[r2SCAN] Cr₂ICl₂Br₃, two-dimensional structure (remark: doubtful: the cell and its end members may not have kept one structure): energy of mixing from Cr2Cl3Br3 and Cr2I3Br3 as such sheets = -2.983 meV/atom